Crystal	Case	Theory	Remark	Result
amorphous oxide with a metal composition of In:Ga:Zn = 5:1:3	O atom (neighbours Ga at 1.84 Å (which has 4 O), Zn at 2.00 Å (4 O), In at 2.20 Å (6 O), In at 2.44 Å (6 O)), defect-free, melt-quenched sample 2, broadened by 1 eV, energy scale aligned to the experimental peak of ZnO	r2SCAN with a full core hole	not checked against measurements; a learned potential made the glass	maximum cross-section σ_max of the 1st of 3 O K-edge absorption peaks 1.17 Mb; O K-edge absorption cross section at the 2nd of 3 peaks 0.93 Mb; oxygen K-edge X-ray absorption cross section at peak 3 of 3 0.33 Mb
a-InGaZnO4	O atom (of a hydroxyl; neighbours Ga at 1.92 Å (which has 4 O), In at 2.21 Å (6 O), Zn at 2.29 Å (5 O); H at 0.982 Å; 0.98 Å from the defect) at interstitial H (charge +1; as a hydroxyl; nearest metals Zn at 2.2 Å, Ga at 2.3 Å, In at 2.4 Å, In at 2.6 Å and Zn at 2.7 Å), convolved with a 1 eV broadening function, energies calibrated on the observed peak of ZnO	r2SCAN with half a core hole	not checked against measurements; a learned potential made the glass	maximum cross-section σ_max of the 1st of 2 O K-edge absorption peaks 1.10 Mb; O K-edge absorption cross section at the 2nd of 2 peaks 1.35 Mb
amorphous oxide with a metal composition of In:Ga:Zn = 10:1:1	O atom (of a hydroxyl; neighbours In at 2.11 Å (which has 6 O), In at 2.13 Å (6 O); H at 0.973 Å; 0.97 Å from the defect) at interstitial H (charge +1; as a hydroxyl; nearest metals In at 2.6 Å, In at 2.6 Å, Ga at 2.7 Å, In at 3.1 Å and Zn at 3.2 Å), convolved with a 1 eV broadening function, energies calibrated on the observed peak of ZnO	r2SCAN with half a core hole	not checked against measurements; a learned potential made the glass	maximum cross-section σ_max of the 1st of 2 O K-edge absorption peaks 1.11 Mb; O K-edge absorption cross section at the 2nd of 2 peaks 0.55 Mb
amorphous In-Ga mixed oxide with a molar In-to-Ga ratio of 3:1	O atom (of a hydroxyl; neighbours Ga at 2.12 Å (which has 5 O), In at 2.23 Å (5 O), In at 2.25 Å (5 O); H at 0.989 Å; 0.99 Å from the defect) at interstitial H (charge +1; as a hydroxyl; nearest metals In at 2.4 Å, Ga at 2.6 Å, In at 2.7 Å, In at 2.9 Å and Ga at 3.2 Å), convolved with a 1 eV broadening function, energies calibrated on the observed peak of ZnO	LAK with a full core hole on r2SCAN geometries	not checked against measurements; a learned potential made the glass	maximum cross-section σ_max of the 1st of 2 O K-edge absorption peaks 1.41 Mb; O K-edge absorption cross section at the 2nd of 2 peaks 0.91 Mb
a-Ga2O3	O atom (neighbours Ga at 1.77 Å (which has 4 O), Ga at 1.80 Å (5 O)), defect-free, melt-quenched sample 4, broadened by 1 eV, energy scale aligned to the experimental peak of ZnO	r2SCAN with a full core hole	not checked against measurements; a learned potential made the glass	maximum cross-section σ_max of the 1st of 3 O K-edge absorption peaks 1.11 Mb; O K-edge absorption cross section at the 2nd of 3 peaks 0.66 Mb; oxygen K-edge X-ray absorption cross section at peak 3 of 3 0.37 Mb
amorphous oxide with a metal composition of In:Ga:Zn = 1:1:2	O atom (of a hydroxyl; neighbours Zn at 1.93 Å (which has 4 O), Zn at 2.05 Å (5 O), Zn at 2.06 Å (4 O); H at 0.984 Å; 0.98 Å from the defect) at interstitial H (charge +1; as a hydroxyl; nearest metals Zn at 2.3 Å, Zn at 2.6 Å, Zn at 2.6 Å, In at 2.7 Å and In at 2.8 Å), convolved with a 1 eV broadening function, energies calibrated on the observed peak of ZnO	LAK with a full core hole on r2SCAN geometries	not checked against measurements; a learned potential made the glass	height of the only peak in the O K-edge absorption cross-section 1.31 Mb
amorphous In-Ga-Zn oxide (In:Ga:Zn = 1:2:1)	O atom (neighbours Ga at 1.88 Å (which has 4 O), Ga at 1.94 Å (4 O), In at 2.16 Å (5 O), Zn at 2.29 Å (4 O); 2.33 Å from the defect) at an O vacancy (charge +2; the missing O was bonded to 2 Ga and 1 Zn; nearest metals Zn at 2.2 Å, Ga at 2.3 Å, Ga at 2.3 Å, Ga at 3.0 Å and Ga at 3.2 Å), 1 eV broadening, energy scale calibrated to ZnO's measured peak	r2SCAN with half a core hole	not checked against measurements; a learned potential made the glass	maximum cross-section σ_max of the 1st of 2 O K-edge absorption peaks 1.45 Mb; O K-edge absorption cross section at the 2nd of 2 peaks 1.32 Mb
amorphous oxide with a metal composition of In:Ga:Zn = 2:1:1	O atom (neighbours Ga at 1.87 Å (which has 5 O), In at 2.21 Å (6 O), In at 2.24 Å (6 O), Zn at 2.26 Å (4 O)), defect-free, melt-quenched sample 3, broadened by 1 eV, energy scale aligned to the experimental peak of ZnO	LAK with a full core hole on r2SCAN geometries	not checked against measurements; a learned potential made the glass	maximum cross-section σ_max of the 1st of 3 O K-edge absorption peaks 1.32 Mb; O K-edge absorption cross section at the 2nd of 3 peaks 0.60 Mb; oxygen K-edge X-ray absorption cross section at peak 3 of 3 0.46 Mb
amorphous oxide with a metal composition of In:Ga:Zn = 3:1:1	O atom (neighbours Ga at 1.84 Å (which has 4 O), In at 2.08 Å (5 O), In at 2.16 Å (6 O)), defect-free, melt-quenched sample 4, broadened by 1 eV, energy scale aligned to the experimental peak of ZnO	r2SCAN with a full core hole	not checked against measurements; a learned potential made the glass	maximum cross-section σ_max of the 1st of 2 O K-edge absorption peaks 0.94 Mb; O K-edge absorption cross section at the 2nd of 2 peaks 0.78 Mb
amorphous oxide with a metal composition of In:Ga:Zn = 3:1:2	O atom (neighbours Zn at 1.79 Å (which has 3 O), In at 2.06 Å (5 O), In at 2.06 Å (5 O); 3.19 Å from the defect) at an O vacancy (charge +2; the missing O was bonded to 2 In, 1 Ga and 1 Zn; nearest metals In at 2.1 Å, In at 2.3 Å, Ga at 2.4 Å, Zn at 2.9 Å and Ga at 3.3 Å), convolved with a 1 eV broadening function, energies calibrated on the observed peak of ZnO	r2SCAN with a full core hole	not checked against measurements; a learned potential made the glass; includes a lasting rearrangement of the glass	maximum cross-section σ_max of the 1st of 2 O K-edge absorption peaks 1.04 Mb; O K-edge absorption cross section at the 2nd of 2 peaks 0.69 Mb
amorphous In-Ga-Zn oxide (In:Ga:Zn = 1:3:6)	O atom (neighbours Zn at 1.93 Å (which has 4 O), Zn at 1.96 Å (4 O), Zn at 2.03 Å (5 O), In at 2.21 Å (5 O)), defect-free, quenched sample 3, 1 eV broadening, energy scale calibrated to ZnO's measured peak	r2SCAN with half a core hole	not checked against measurements; a learned potential made the glass	maximum cross-section σ_max of the 1st of 3 O K-edge absorption peaks 0.96 Mb; O K-edge absorption cross section at the 2nd of 3 peaks 0.95 Mb; oxygen K-edge X-ray absorption cross section at peak 3 of 3 0.76 Mb
amorphous In-Zn mixed oxide with a molar In-to-Zn ratio of 1:1	O atom (neighbours Zn at 1.93 Å (which has 4 O), Zn at 1.97 Å (3 O), In at 2.18 Å (5 O), In at 2.34 Å (5 O); 2.77 Å from the defect) at an O vacancy (charge 0; the missing O was bonded to 2 In and 1 Zn; nearest metals Zn at 1.7 Å, In at 1.7 Å, In at 2.1 Å, In at 3.2 Å and In at 3.4 Å), convolved with a 1 eV broadening function, energies calibrated on the observed peak of ZnO	r2SCAN with half a core hole	not checked against measurements; a learned potential made the glass	maximum cross-section σ_max of the 1st of 3 O K-edge absorption peaks 0.94 Mb; O K-edge absorption cross section at the 2nd of 3 peaks 1.00 Mb; oxygen K-edge X-ray absorption cross section at peak 3 of 3 0.64 Mb
amorphous oxide with a metal composition of In:Ga:Zn = 1:1:4	O atom (neighbours Ga at 1.87 Å (which has 4 O), Zn at 1.95 Å (4 O), Zn at 2.03 Å (5 O), Zn at 2.20 Å (5 O); 3.74 Å from the defect) at an O vacancy (charge +2; the missing O was bonded to 1 In, 1 Ga and 1 Zn; nearest metals Ga at 1.9 Å, In at 2.1 Å, Zn at 2.3 Å, Zn at 3.2 Å and Zn at 3.3 Å), convolved with a 1 eV broadening function, energies calibrated on the observed peak of ZnO	r2SCAN with half a core hole	not checked against measurements; a learned potential made the glass; includes a lasting rearrangement of the glass	maximum cross-section σ_max of the 1st of 2 O K-edge absorption peaks 1.54 Mb; O K-edge absorption cross section at the 2nd of 2 peaks 0.70 Mb
amorphous oxide with a metal composition of In:Ga:Zn = 4:2:3	O atom (neighbours Zn at 1.95 Å (which has 4 O), Zn at 1.97 Å (5 O), In at 2.29 Å (6 O), In at 2.52 Å (5 O)), defect-free, melt-quenched sample 4, broadened by 1 eV, energy scale aligned to the experimental peak of ZnO	LAK with a full core hole on r2SCAN geometries	not checked against measurements; a learned potential made the glass	maximum cross-section σ_max of the 1st of 2 O K-edge absorption peaks 0.87 Mb; O K-edge absorption cross section at the 2nd of 2 peaks 0.85 Mb
amorphous oxide with a metal composition of In:Ga:Zn = 4:1:1	O atom (of a hydroxyl; neighbours Zn at 1.99 Å (which has 5 O), Ga at 2.07 Å (5 O), In at 2.24 Å (6 O); H at 1.025 Å; 1.03 Å from the defect) at interstitial H (charge +1; as a hydroxyl; nearest metals Zn at 2.3 Å, In at 2.6 Å, Ga at 2.7 Å, In at 2.7 Å and In at 2.9 Å), convolved with a 1 eV broadening function, energies calibrated on the observed peak of ZnO	LAK with a full core hole on r2SCAN geometries	not checked against measurements; a learned potential made the glass; includes a lasting rearrangement of the glass	maximum cross-section σ_max of the 1st of 2 O K-edge absorption peaks 0.61 Mb; O K-edge absorption cross section at the 2nd of 2 peaks 1.20 Mb
amorphous In-Ga mixed oxide with a molar In-to-Ga ratio of 1:1	O atom (neighbours Ga at 1.84 Å (which has 4 O), Ga at 1.86 Å (4 O), In at 2.17 Å (5 O)), defect-free, melt-quenched sample 3, broadened by 1 eV, energy scale aligned to the experimental peak of ZnO	r2SCAN with a full core hole	not checked against measurements; a learned potential made the glass	height of the only peak in the O K-edge absorption cross-section 1.19 Mb